DFT results

Calculations on CsScP2S6 (space group P312) with an independent-particle absorption spectrum (r²SCAN+rVV10, shifted to HSE06's gap) yield a Δn(ω→0) in the IPA of 0.193, a polarization anisotropy of the absorption onset of 0.00 eV, a zero-frequency IPA refractive index n(0) of 2.12, an electronic contribution to the relative permittivity at the independent-particle level of 4.50 and a computed absorption onset relative to the band gap of 0.07 eV.
Calculations on LiAg3Si2O6 (space group P21) with r²SCAN+rVV10 yield a r2SCAN phonon thermal conductivity in the a direction at 300 K from Boltzmann transport theory of 1.49 W/m-K, a κ_lat,b (300 K, BTE, r2SCAN) of 0.92 W/m-K, a r2SCAN BTE lattice thermal conductivity along c at 300 K of 1.05 W/m-K, a MFP below which phonons contribute 50% of κ_lat at 300 K (r²SCAN, BTE) of 2.1 nm, a lattice contribution to the thermal conductivity at 300 K (directional average, single isotope per element, r2SCAN + BTE) of 1.15 W/m-K and a relative weight of four-phonon processes in the scattering of heat-conducting phonons at 300 K (r2SCAN Boltzmann transport) of 14.3 %.
With Boltzmann equation in PET-MAD, on a structure that the potential relaxed and DFT didn't, we obtain for orthorhombic CaLiN (space group Pnma) (temperature: 300) a direction-averaged lattice thermal conductivity at 300 K from the phonon BTE with a machine-learning interatomic potential of 8.70 W/m-K, a lattice thermal conductivity along the most conductive direction at 300 K from the Boltzmann transport equation with a machine-learned potential of 11.73 W/m-K, a lattice thermal conductivity along the least conductive direction at 300 K (BTE, machine-learned potential) of 6.58 W/m-K, a κL anisotropy (max/min) at 300 K from the phonon BTE with an ML potential of 1.78, a κL,avg (300 K, isotopically pure, BTE, MLIP) of 8.83 W/m-K and a phonon ⟨Γ/ω⟩ at 300 K (MLIP, BTE) of 2.11 %.
Calculations on Li8InGa7Te16 (space group P2) with r²SCAN+rVV10 with the gap of HSE06, with independent particles yield a thin-film extinction coefficient (k) at λ = 248 nm of 1.59 and a film n at 248 nm of 2.76.
Calculations on orthorhombic PtMn2O6 (space group Pnnm) with PBEsol+DMFT at 600 K with no U on the anions yield a threshold energy hν for an absorption coefficient of 5 per μm (insulator, DMFT) of 1.3 eV, an optical absorption coefficient α at λ = 633 nm (DMFT) of 18.0 per μm, a DMFT reflectance at 633 nm of 34 %, a paramagnetic-phase gap from DMFT optics of 0.5 eV and an α_sol (200 nm insulator film, DMFT) of 76 %.
With r²SCAN+rVV10, we obtain for LiTaN2 (space group R-3m) a magnetization M of 0.00 μ_B/atom.
Calculations on hexagonal Mo3WSe8 (space group P-6m2) with r²SCAN+rVV10 yield a r2SCAN phonon thermal conductivity in the a direction at 300 K from Boltzmann transport theory of 49.96 W/m-K, a κ_lat,b (300 K, BTE, r2SCAN) of 49.96 W/m-K, a r2SCAN BTE lattice thermal conductivity along c at 300 K of 1.50 W/m-K, a MFP below which phonons contribute 50% of κ_lat at 300 K (r²SCAN, BTE) of 133.0 nm, a lattice contribution to the thermal conductivity at 300 K (directional average, single isotope per element, r2SCAN + BTE) of 37.00 W/m-K and a relative weight of four-phonon processes in the scattering of heat-conducting phonons at 300 K (r2SCAN Boltzmann transport) of 1.8 %.
Calculations on Ag3GeS4 (space group I-42m) with r²SCAN+rVV10 yield a B0 of 67 GPa.